At the r²SCAN-D4/SMD//B3LYP-D4 level, the aqueous oxidation of the Ge-Si bond of GeH2(SiH3)-SiH3 (a cluster model of SiGe) by H2O2 (3 further explicit waters, etchant at 1 mol/L, multistep oxidation) (remark: this method missed its lab check) shows a Gibbs free energy of association of the separated reactants into the reactant complex at 25 °C of 29.3 kJ/mol, a free energy ΔG$_{int}$ at 25 °C of the reaction intermediate prior to bond scission relative to the free reactants of 85.3 kJ/mol, a Gibbs energy of the second transition state relative to the separated reactants (Ge-O forms, Ge-Si breaks, O-O breaks and 2 H transfers, 25 °C) of 87.9 kJ/mol and a ΔG$_{PC}$ relative to isolated reactants (T = 25 °C) of -388.9 kJ/mol.
At the r²SCAN+rVV10 level, a freestanding Hf$_{0.5}$Zr$_{0.5}$O$_2$ membrane with (011) faces and 12 cation layers, derived from the polar oIII polymorph (Pca2_1) (polar axis c, Hf and Zr in alternate planes, 1×2 cell, with 1 × (O²⁻ added on the positive face and O²⁻ taken off on the negative face) per 75 Å² cell) (remark: not checked against measurements) shows an average bond length of 2-fold coordinated O at the negative polar surface of 2.02 Å, an average net Bader charge of O with 2 cation neighbors at the P− surface of -1.28 e, an average bond length of 3-fold coordinated O at the negative polar surface of 2.12 Å and an average net Bader charge of O with 3 cation neighbors at the P− surface of -1.32 e.
According to B3LYP-D4/C-PCM with no outer waters, aqueous [Zn(H3SiO4)(OH)(H2O)4] (octahedral, singlet, ligand bound by 1 O, protonated at O ×3; ligand, in any protonation state: silicate) has a Zn-O(ligand) coordination bond length of 2.029 Å, a Zn–OH distance of 2.010 Å, a shortest Zn–O(water) distance of 2.213 Å and a longest Zn–O(aqua) distance of 2.257 Å.
At the a collision-limit estimate on r²SCAN-D4//PBE0-D3(BJ) level, the gas-phase reaction SiCl(OH)3 → SiCl(OH)2 + OH (remark: not checked against measurements) shows a maximum possible log10 k∞ at 200 °C, k∞ in s⁻¹ of -40.6, a maximum possible log10 k∞ at 300 °C, k∞ in s⁻¹ of -30.3 and a maximum possible log10 k∞ at 400 °C, k∞ in s⁻¹ of -23.1.
According to HSE06, an O vacancy near the interface of amorphous Al2O3 on amorphous InGaZn4O7 (0.2 Å into the amorphous InGaZn4O7 from interface 2, total charge +1, reaction: H in the O vacancy → the vacancy + H on a nearby anion) (remark: one path at one site in one model; may include a change elsewhere in the stack; the end differs between HSE06 and r2SCAN; not checked against measurements) has a reverse activation energy of 1.89 eV and a total-energy change from initial to final state of -0.32 eV.
At the HSE06-D3//r²SCAN+rVV10 level, the BCl$_3$/amorphous SiO$_2$ adsorption system, dried surface with strained, exposed silicon and 1.4 free OH per nm² (coverage 0.69 per nm², intact) (remark: the same calculation in r2SCAN+rVV10 missed its lab check; one small patch, and a learned potential made the glass; the surface is metastable, as it has a lower form; at best metastable, as a reacted form is lower in r2SCAN+rVV10) shows an adsorption energy E$_{ads}$ (negative = exothermic) of -0.61 eV.
According to HSE06//r²SCAN+rVV10, the removal of one surface atom as SiH2(g) on initially unpassivated silicon (111), 2×2 adatom model with rest atoms, after adsorbing 15.6 hydrogen atoms per nm² (1.53 nm² cell) (remark: not checked against measurements; a rebuilt layer, which a real surface needn't reach; an upper bound) has an energy cost of removal at the easiest site found, with any ligands abstracted from the surface of 2.58 eV.
According to ωB97M-V//ωB97X-D3(BJ), gaseous SnCl4 (name: tin tetrachloride) has a contribution of chlorine 3p atomic orbitals to the molecular orbital that loses an electron on vertical ionization of 100 % and an RMS radius of the vertically ionized orbital of 2.2 Å.
At the r²SCAN+rVV10 level, w-Al$_{0.67}$Sc$_{0.33}$N with 12.5% O on the anion sublattice and 4.17% compensating vacancies on the cation sublattice (stress-free, one quasi-random Al30Sc16N42O6 cell) shows an O effective coordination number of 2.8 and an average length of bonds to O of 1.922 Å.
At the LDA level, t-phase HfO$_2$ (space group P42/nmc) with 6.25 cation% Al and 6.25 cation% Ta (clamped to the polar phase's (001) plane at -2% biaxial strain, in its own lowest orientation, one quasi-random Hf28Al2Ta2O64 cell) (remark: not checked against measurements; the tetragonal cell is distorted, and is tetragonal only on average) shows a one third of the trace of the optical dielectric tensor of 5.09.
At the HSE06 on r²SCAN geometries level, a Ga atom (bonded to 4 O at 1.81 to 1.90 Å) (the lower in coupling of 2 such) in amorphous Ga-Zn oxide (Ga:Zn = 2:1) (defect-free, quenched sample 1) (remark: such values missed their lab check; a learned potential made the glass) shows a NQCC C_Q for Ga-71 of 15.5 MHz.
At the r²SCAN with a full core hole level, an O atom (neighbours Zn at 1.87 Å (which has 3 O), Ga at 1.88 Å (5 O), Zn at 2.09 Å (4 O), In at 2.36 Å (6 O); 2.41 Å from the defect) at an O vacancy (charge +2; the missing O was bonded to 1 Ga and 3 Zn; nearest metals Zn at 2.2 Å, Zn at 2.4 Å, Ga at 2.7 Å, Zn at 2.9 Å and In at 3.5 Å) in a-In–Ga–Zn–O with cation ratio In:Ga:Zn = 1:2:1 (1 eV broadening, energy scale calibrated to ZnO's measured peak) (remark: not checked against measurements; a learned potential made the glass) shows a σ$_{peak}$ (O K-edge absorption, 1st of 3 peaks) of 1.04 Mb, a cross section at the 2nd of 3 maxima in the O K-edge NEXAFS of 0.70 Mb and an O K-edge NEXAFS cross section at the 3rd of 3 maxima of 0.50 Mb.